Calculated properties

We ran PET-MAD-S 1.6 (machine-learned potential) on monoclinic Sc2Nb2Fe2SiGe3 (Cm) (+1.5% equibiaxial strain in (100)) and found that its energy relative to the unstrained cell is 5.049 meV/atom and its mean in-plane stress, positive in tension is 3.334 GPa.
When orthorhombic IrIn2 (Fddd) (-1.5% axial strain in the [100] direction) is calculated with MACE-MPA-0 (machine-learned potential), the energy relative to the unstrained cell is 1.901 meV/atom and the uniaxial stress, positive in tension is -2.016 GPa.
We ran SevenNet-0 (machine-learned potential) on triclinic CuAgAl2Te4 (P1) (under biaxial strain of +3% in the (001) plane, other dimensions fixed) and found that its energy relative to the unstrained cell is 15.07 meV/atom and its mean in-plane stress, positive in tension is 2.512 GPa.
We ran PET-MAD-S 1.6 (machine-learned potential) on trigonal CV2 (P-3m1) (-1.2% axial strain in the [0001] direction) and found that its energy relative to the unstrained cell is 1.856 meV/atom and its uniaxial stress, positive in tension is -4.846 GPa.
We ran SevenNet-0 (machine-learned potential) on monoclinic LiFeBr2I2 (C2) (+1.5% equibiaxial strain in (001)) and found that its energy relative to the unstrained cell is 0.654 meV/atom and its mean in-plane stress, positive in tension is 0.176 GPa.
When orthorhombic HfTa2C (Cmmm) (+3% axial strain in the [100] direction) is calculated with PET-MAD-S 1.6 (machine-learned potential), the energy relative to the unstrained cell is 10.89 meV/atom and the uniaxial stress, positive in tension is 7.187 GPa.
We ran DFT (PBEsol) on CuAl2-type iron distannide (-0.8% equibiaxial strain in (001)) and found that its energy relative to the unstrained cell is 1.685 meV/atom and its mean in-plane stress, positive in tension is -1.819 GPa.
When monoclinic Ag4SnSiS2Te4 (Cm) (+1.2% axial strain in the [010] direction) is calculated with DFT (r2SCAN), the energy relative to the unstrained cell is 0.349 meV/atom and the uniaxial stress, positive in tension is 0.349 GPa.
When tetragonal PdNiSn2 (P4mm) (+1.5% equibiaxial strain in (001)) is calculated with PET-OMat-S (machine-learned potential), the energy relative to the unstrained cell is 3.579 meV/atom and the mean in-plane stress, positive in tension is 2.065 GPa.
We ran PET-OMAD-S (machine-learned potential) on orthorhombic BaPbTi2O6 (Amm2) (+0.8% axial strain in the [010] direction) and found that its energy relative to the unstrained cell is 0.502 meV/atom and its uniaxial stress, positive in tension is 1.569 GPa.
We ran MACE-MPA-0 (machine-learned potential) on B19 TiPd (+1% axial strain in the [001] direction) and found that its energy relative to the unstrained cell is 0.729 meV/atom and its uniaxial stress, positive in tension is 1.504 GPa.
We ran PET-OMAD-S (machine-learned potential) on Cr3WB4 (Pc) (+2.4% biaxial strain in the (001) plane, other dimensions held) and found that its energy relative to the unstrained cell is 20.29 meV/atom and its mean in-plane stress, positive in tension is 14.57 GPa.
We ran rVV10 on monoclinic C16H10HgN4S4 (C2) (-0.8% equibiaxial strain in (001)) and found that its energy relative to the unstrained cell is 0.009 meV/atom and its mean in-plane stress, positive in tension is -0.209 GPa.
We ran DFT (r2SCAN) on Cs2AuBi (Cmcm) (+3% biaxial strain in the (001) plane, other dimensions held) and found that its energy relative to the unstrained cell is 7.158 meV/atom and its mean in-plane stress, positive in tension is 0.822 GPa.
When rhombohedral silver thiogallate (R-3m) (applied [11-20]–[1-100] shear of +1.5%) is calculated with r²SCAN+rVV10, the energy relative to the unstrained cell is 0.516 meV/atom and the shear stress is 0.549 GPa.
When rhombohedral bismuth(III) selenide (R-3m) (-1% axial strain in the [11-20] direction) is calculated with r²SCAN+D3(BJ), the energy relative to the unstrained cell is 0.608 meV/atom and the uniaxial stress, positive in tension is -0.659 GPa.
We ran PET-MAD-S 1.6 (machine-learned potential) on cubic Lu6In2O (Fm-3m) (+2% equibiaxial strain in (001)) and found that its energy relative to the unstrained cell is 2.883 meV/atom and its mean in-plane stress, positive in tension is 1.087 GPa.
We ran rigid-ion Morse (force field) on triclinic CaZrSiGeO7 (P1) (under biaxial strain of -2.4% in the (001) plane, other dimensions fixed) and found that its energy relative to the unstrained cell is 17.53 meV/atom and its mean in-plane stress, positive in tension is -9.428 GPa.
When orthorhombic Ti3Ru3IrPt2Sn3 (Imm2) (+1.5% axial strain in the [100] direction) is calculated with DFT (r2SCAN), the energy relative to the unstrained cell is 1.791 meV/atom and the uniaxial stress, positive in tension is 2.480 GPa.
When rutile tin dioxide (+1.6% axial strain in the [110] direction) is calculated with rVV10, the energy relative to the unstrained cell is 2.936 meV/atom and the uniaxial stress, positive in tension is 4.757 GPa.
We ran PET-MAD-S 1.6 (machine-learned potential) on TiNbMo14 (Cmmm) (-1.5% uniaxial strain along [001]) and found that its energy relative to the unstrained cell is 2.517 meV/atom and its uniaxial stress, positive in tension is -3.334 GPa.
We ran PET-OMat-S (machine-learned potential) on Sr12Si3GeO4 (Pm) (-3% uniaxial strain along [001]) and found that its energy relative to the unstrained cell is 5.292 meV/atom and its uniaxial stress, positive in tension is -2.235 GPa.
We ran SOGGA on tetragonal La8As4Sb3P (I4/mmm) (+1.5% axial strain in the [001] direction) and found that its energy relative to the unstrained cell is 3.045 meV/atom and its uniaxial stress, positive in tension is 2.200 GPa.
When monoclinic LuBiO4 (P2_1/c) (-0.5% axial strain in the [001] direction) is calculated with DFT (r2SCAN), the energy relative to the unstrained cell is 0.200 meV/atom and the uniaxial stress, positive in tension is -0.982 GPa.